Calculated properties

We ran r²SCAN molecular dynamics on a lattice C atom given an initial recoil energy in silicon carbide (SiC) (P63mc, #186) (4H structure, one of the nonequivalent lattice sites, 4-fold coordinated by Si, 192-atom simulation cell, T = 0 K, initial velocity ~3° from directly away from a bonded atom, at 68° to a nearest-neighbor direction and 112° to the c-axis, aimed 1.6 Å wide of the Si atom 3.2 Å ahead) (remark: not checked against measurements) and found that its total formation energy of the relaxed defects left by a recoil of 22.6 eV is 11.87 eV and its total formation energy of the relaxed defects left by a recoil of 24.8 eV is 11.69 eV.
When a Nb_Al center in ordered Sc0.125Al0.875N (Cm, #8) (ordered compound, not a random alloy, Wyckoff site 2a, 4 × N at d_avg = 1.91 Å) is calculated with DD-RSH-CAM (remark: less sure for a partly filled d or f shell), the E(2+/+) - E_VBM is 3.27 eV, the E_CBM - E(2+/+) is 2.73 eV, the E(+/0) - E_VBM is 3.98 eV, the E_CBM - E(+/0) is 2.03 eV, the E(0/−) - E_VBM is 5.40 eV and the E_CBM - E(0/−) is 0.61 eV.
We ran r²SCAN on an O atom (bonded to 1 Ga and 3 Zn at 1.84 to 2.14 Å) in amorphous Ga-Zn oxide (Ga:Zn = 1:2) (defect-free, quenched sample 7) (remark: such values missed their lab check; a learned potential made the glass; the sign means little, as η is near 1) and found that its ¹⁷O quadrupolar coupling constant C_Q is 3.82 MHz and its electric-field-gradient (EFG) asymmetry η is 0.92.
We ran r²SCAN+rVV10 on the reaction GeH3C4H9(g) → GeH2C4H9* + H* (dissociative adsorption) at neighbouring atoms of two dimers in one row (bare Si and bare Si) on bare Si(001) slab with 2×1 surface periodicity (2.36 nm² supercell) (remark: a state with two lone dangling bonds may have a lower, spin-polarized form) and found that its change in the supercell dipole normal to the surface (positive outward), products adsorbed vs. before the step is 0.36 e Å.
When a single Na adatom on W(100) is calculated with RPBE (remark: the same calculation in r2SCAN+rVV10 missed its lab check on barriers), the hopping diffusion barrier E_hop along the lowest-barrier direction is 0.136 eV and the surface migration energy by the hopping mechanism, second easiest direction is 0.145 eV.
We ran RPBE//r²SCAN+rVV10 on the ligand transfer F* + Al(CH3)3 → CH3* + AlF(CH3)2, which hands CH3 to a top Zr atom (originally bonded to 6 F) on β-ZrF4(-111) (1.80 nm² cell) (remark: not checked against measurements) and found that its E_ads of the reactant prior to reaction (more negative = stronger binding) is 0.31 eV, its ΔE_rxn (separated reactants → separated products) is 0.47 eV, its final-state energy before desorption, relative to the separated reactants is 0.07 eV and its E_des(product) is 0.40 eV.
We ran HISS on the (V_Ga–H_i) defect complex in β-gallium oxide (C2/m, #12) (on Ga bonded to 4 O at 1.84 Å on average, magnetization 1 μB per cell at charge +1 and 2 μB per cell at charge 0, not the lowest-energy form at charge +1) (remark: may be a broken-symmetry spin state; one charge is never the lowest (negative U); the spin is unsure; the host also self-traps holes; such barriers missed their lab check, and real ones can be far lower) and found that its Eb (Marcus), hole capture, q = 0 is 0.00 eV.
When a surface Au atom (bonded to 9 Au, and to Mo of the adsorbate; level with the adsorbate-free surface's top heavy atom; Au-Au 2.82 to 2.97 Å, Au-adsorbate Mo 3.12 Å) beside the adsorbed product of the step MoCl5 → MoCl4* + Cl* on uncovered (111) face of gold (0.86 nm⁻² coverage) is calculated with r²SCAN ΔSCF on r²SCAN+rVV10 geometries (remark: its lab check passed, but had no case like this; the real surface's full reconstruction is left out; the product may have lower forms), the Au 4f7/2 binding energy (referenced to the Fermi level, calibrated to one measured line) is 83.68 eV, the Au 4f7/2 CLS relative to the substrate component is -0.26 eV, the initial-state component of the Au 4f7/2 binding energy shift with respect to the substrate line is -0.25 eV and the relaxation contribution to the Au 4f7/2 chemical shift with respect to the substrate peak is -0.01 eV.
When the dissociation of adsorbed Al(C2H5)2F into adsorbed Al(C2H5)2 and F on the Al/Ru-terminated RuAl(110) surface is calculated with RPBE//rev-vdW-DF2 (remark: this method puts whole depositions too far uphill), the ΔE of reaction with adsorbates at infinite separation is 0.47 eV.
When a surface Si atom (bonded to O and Ge, and to F and Cl of the adsorbate; 0.5 Å above the adsorbate-free surface's top heavy atom) beside reacted ClF3 (split into Cl (on Si) and 3 × F (on Si)) on Si0.5Ge0.5(100), with OH on each dimer's Si and H on its Ge, on alternate sides of the row (coverage 0.82 per nm²) is calculated with PBEsol ΔSCF on r²SCAN+rVV10 geometries (remark: one random arrangement of the alloy; other products may be lower), the Si 2p3/2 binding energy (referenced to the vacuum level of the adsorbate-free surface, calibrated to one measured line) is 106.77 eV and the Si 2p3/2 CLS relative to the substrate component is 3.01 eV.
When F trapped at a vacancy of Ru in RuO2 (P42/mnm) is calculated with r²SCAN+rVV10 on rescaled r²SCAN geometries (remark: not checked against measurements; run without spin, though r2SCAN would give the crystal moments), the log10 of the vacancy concentration per host atom required to trap 50% of the F at 100 °C is -28.5, the log10 of the vacancy concentration per host atom required to trap 50% of the F at 400 °C is -15.7 and the log10 of the vacancy concentration per host atom required to trap 50% of the F at 800 °C is -9.8.
When an O atom (bonded to 1 In and 2 Ga; 3.36 Å from the defect) at an O vacancy (charge +2; the missing O was bonded to 2 In, 1 Ga and 1 Zn; nearest metals In at 2.3 Å, In at 2.6 Å, Zn at 2.7 Å, Ga at 2.7 Å and In at 3.4 Å) in amorphous In-Ga-Zn oxide (In:Ga:Zn = 2:3:1) is calculated with r²SCAN (remark: not checked against measurements; a learned potential made the glass; without the cell's charged background, about 0.2 eV higher per unit of positive charge; with the core hole its sign may differ), the initial-state O 1s binding energy relative to the average for oxygen in the defect-free film is 0.28 eV and the initial-state contribution to the O 1s binding energy shift, referenced to the same atom with no defect present is 0.11 eV.
When nitrogen diffusion along the CSL heterointerface of Rh(111) and β-phase Si3N4(0001) (25:3 coincidence cell, rotation angle 30°, Si3N4 strained by 2% and 2%) is calculated with RPBE (remark: the same calculation in r2SCAN missed its lab check; an idealized interface), the E(substitutional N) − E(most stable N state there) is 0.98 eV and the relative energy of interstitial N, referenced to the most stable N state there is 0.00 eV.
When an O atom (bonded to 2 Si at 1.64 to 1.66 Å with an angle of 131°; 5.0 Å from the defect's centre; 1.5 Å into the amorphous SiO2 from the interface) at interstitial H (charge +1; 0.3 Å into the β-Ga2O3 from the interface) in a stack of a-SiO2/β-Ga2O3(-201) is calculated with r²SCAN ΔSCF on HSE06 geometries (remark: atoms' shifts narrowly missed their lab check; one small model of the interface; a lower structure may be missing), the ΔEB(O 1s) relative to the same atom in the defect-free system is 0.29 eV.
We ran r²SCAN on the (Ta_Zr–V_O) defect complex in monoclinic zirconia (charge -3, on the O site with 3 Zr at 2.05 to 2.16 Å, atom: O with 3 Zr at 2.07 to 2.29 Å and 1 Ta at 2.15 Å, 2.1 Å from the defect) and found that its O Bader charge q (ground state) is -1.36 e and its Bader charge difference Δq of O (defective minus pristine crystal) is 0.00 e.
When a Cl atom (in Cl3Si; bonded to Si, and to Hf of the surface) of reacted SiCl4 (split into Cl3Si (on Hf and O) and Cl (on Hf)) on bare monoclinic HfO2(001) (coverage 0.95 per nm²) is calculated with r²SCAN+rVV10 (remark: the surface is metastable, as it has a lower form; includes a rearrangement of the slab; other products may be lower), the bond distance R(Cl–Si) is 2.08 Å, the adsorbate–surface Cl–Hf bond length is 2.91 Å and the height relative to the topmost heavy atom of the surface before adsorption is 1.7 Å.
When Li on Zn's site in zinc-blende ZnSe (F-43m) (charge -1, atom: Se with 3 Zn at 2.41 Å and 1 Li at 2.47 Å, 2.5 Å from the defect) is calculated with PBEsol ΔSCF on r²SCAN geometries (remark: such values missed their lab check, which had only other elements), the Se 3d core-level binding energy shift from the defect-free crystal is -0.68 eV.
When an O vacancy with 2 N in place of 2 O beside it near the interface of orthorhombic Hf0.5Zr0.5O2(100) on amorphous SiO2 (0.3 Å into the orthorhombic Hf0.5Zr0.5O2 from interface 1) is calculated with TASK (remark: one site in one model; one charge is only metastable; the defect moves or rebonds away from this site; includes a wider rearrangement of the stack; the same calculation in HSE06 missed its lab check), the CTL (0/-1) relative to the o-Hf0.5Zr0.5O2 VBM is 5.88 eV.
We ran r²SCAN on HSE06 geometries on the (Ge_Al–H_i) defect complex in aluminum nitride (AlN) (charge -1, spin 1/2, about Cs symmetry, nucleus: Al with 4 N at 1.84 to 1.91 Å, 3.3 Å from the atom with the most spin, mean of 2 alike) (remark: this charge is never the stable one) and found that its ²⁷Al quadrupolar coupling constant is -4.83 MHz and its spin-up minus spin-down electron count in the atom's Voronoi cell is 0.003 electrons.
When the reaction Ni(CH2CHCH2)2* → Ni(CH2CHCH2)(CH2CCH2)* + H* on Si-terminated NiSi2(111) precovered with 5.2 CH2CHCH2 per nm² (surface cell area 1.15 nm²) is calculated with harmonic transition-state theory on optB88-vdW//rev-vdW-DF2 (remark: the same calculation in rev-vdW-DF2 missed its lab check on clean surfaces' barriers; the surface itself rearranges; it may split as it lands; the layer has a lower arrangement that the search missed; the search may have missed a lower arrangement of the layer; may be too fast, as any rise to the separated fragments isn't counted), the log₁₀ of the forward rate constant kf (s⁻¹) at 200 °C is -16.3, the log₁₀ of the forward rate constant kf (s⁻¹) at 300 °C is -11.5 and the log₁₀ of the forward rate constant kf (s⁻¹) at 400 °C is -8.1.
When barium-doped Hf0.75Zr0.25O2, antipolar orthorhombic phase (Pbca), 6.25% of cation sites doped, 3.12% of oxygen sites vacant as compensation (no applied stress, one SQS realization with cell contents Hf23Zr7Ba2O62) is calculated with r²SCAN+rVV10, the V per cation is 33.75 Å3.
When the reaction Ti(N(CH3)2)3Cp(g) + 13 AlH(CH3)2(g) → Al3Ti(s) + Al(CH3)2Cp(g) + 9 Al(CH3)3(g) + 3 HCN(g) + 19/2 H2(g) is calculated with RPBE//rev-vdW-DF2 (remark: this method missed its lab check, putting depositions too far uphill), the ZPE-uncorrected reaction energy (electronic energies only) is -0.64 eV, the reaction free energy at 200 °C with each gas at 1 bar is -5.99 eV, the reaction free energy at 300 °C with each gas at 1 bar is -6.96 eV and the reaction free energy at 400 °C with each gas at 1 bar is -7.93 eV.
We ran r²SCAN on the recoil ejection of GeF from the surface of initially clean Ge(100)-p(2×2) (asymmetric dimers) with 1.6 HF/nm² added (whole GeF group kicked along the outward surface normal, 3 Ge–Ge bonds to the surface, group's Ge atom 1.68 Å below the topmost atom, 1.28 nm² cell, 0 K) and found that its average Ge–Ge bond distance to the substrate before the kick is 2.47 Å, its d(Ge-F) within the group, prior to the kick is 1.78 Å and its total Bader charge of the group before recoil is -0.05 e.
When the reaction Pt(CH3)2(cod)(g) + 5/2 chd(g) → Pt(s) + 7/2 C6H6(g) + C2H4(g) + C2H2(g) + 11/2 H2(g) (chd: 1,3-cyclohexadiene, cod: 1,5-cyclooctadiene) is calculated with optB88-vdW//rev-vdW-DF2 (remark: this method missed its lab check, putting depositions too far uphill), the ZPE-uncorrected reaction energy (electronic energies only) is 2.59 eV, the reaction free energy at 200 °C with each gas at 1 bar is -3.40 eV, the reaction free energy at 300 °C with each gas at 1 bar is -4.39 eV and the reaction free energy at 400 °C with each gas at 1 bar is -5.39 eV.